Simulation summary

HfZrO4 in Pc, (Y(Hf) + W(Hf)) complex, polar orthorhombic phase, Hf and Zr in alternate (001) planes, charge 0, spin 1/2, about C1 symmetry, nucleus: Zr with 7 O at 2.03 to 2.27 Å, 3.49 Å from the atom with the most spin
functional: PBEsol on HSE06 geometries
remark: hardly checked against measurements for such a metal; the isotropic part is numerically unsure by about 3 MHz; the isotropic part lacks core polarization
⁹¹Zr Fermi contact term A_iso: -9.47 MHz

the aqueous cleavage of the Si-Si bond of SiH2F-SiH3 (a cluster model of silicon) by OH⁻, 3 further explicit waters, etchant at 1 mol/L, an alternative to the lowest path found, associative path
functional: ωB97M-V/SMD//B3LYP-D4
remark: this method missed its lab check; rough, as a constrained structure stands in for a saddle
Gibbs free energy barrier at 25 °C (largest rise from the reactants or any preceding minimum): 31.7 kJ mol⁻¹

amorphous InGaZnO4 with 6.9 OH per nm², band of the antisymmetric Si-H stretch of SiH2 bonded to two O (one mode per cell) at the reacting site after the step O-SiH2(NEt2)* + H2O → O-SiH2(OH)* + HNEt2 (earlier: SiH2(NEt2)2 binds at O-H and loses NEt2 as HNEt2), 1.2 nm² cell
functional: GGA-PBEsol
remark: not checked against measurements; one small patch, and a learned potential made the glass; the product may have lower forms
IR intensity per cell from the dynamic dipole normal to the surface: 59 km/mol

an intermediate of the gas-phase ligand exchange Ru(Me-amd)2(CO)2 + AlCl3 → Ru(Me-amd)Cl(CO)2 + Al(Me-amd)Cl2, singlet, with both the old and the new bonds; Me-amd: N,N'-dimethylacetamidinate
functional: PBE0-D3(BJ)//ωB97X-D3(BJ)
remark: not checked against measurements
enthalpy minus the summed enthalpies of the isolated reactants, all at 298 K: -184.1 kJ mol⁻¹

(2×1)-reconstructed silicon (100) surface with one bromine atom bonded to each dimer atom, one impact of a neutral 25 eV He atom, incident along the normal, aimed at a point 0.1 Å from the highest Si atom, on a line that passes 0.77 Å from Br 2.1 Å above the top and 0.10 Å from Si at the top, slab at 0 K, depths below the host's highest atom, negative above it
functional: r²SCAN molecular dynamics
remark: one trajectory, not a mean
projectile KE after 0.4 fs: 24.98 eV
projectile KE after 2.2 fs: 24.81 eV
projectile KE after 4.1 fs: 23.39 eV
projectile KE after 6.2 fs: 16.35 eV
projectile KE after 7.7 fs: 10.50 eV
projectile KE after 8.8 fs: 11.84 eV

H elimination from adsorbed Si2H6 to adsorbed SiH3SiH2 on Si-terminated CoSi2(111) carrying 2.7 Cp/nm², 1.49 nm² cell
functional: RPBE//rev-vdW-DF2
remark: the barrier may be far too high, as the path may not begin at the reactant's lowest pose; the layer rearranges into a higher form than its reference, and a lower one may exist; the search may have missed a lower arrangement of the layer; DFT didn't follow the whole path
apparent activation energy relative to the gas-phase reactant: 0.93 eV

Zr on W's site in amorphous WSi2, mean over sites
functional: PBEsol on r²SCAN geometries
remark: not checked against measurements; a learned potential made the glass; other atoms move most in some hops; only 2 sites gave a value; sites were chosen for an easy hop of the host's atom
ΔE‡ for the hop into a neighboring W vacancy: 0.63 eV
vacancy-hop activation energy relative to W self-diffusion (migration barrier difference minus binding energy): -1.94 eV

Ge4Se3S in P-1, N(S) center, an ordered alloy
functional: DD-RSH-CAM
remark: may be too deep; a lower state may be missing; this method missed its lab check on levels
PL FWHM (300 K, electron capture, initial charge 0): 0.31 eV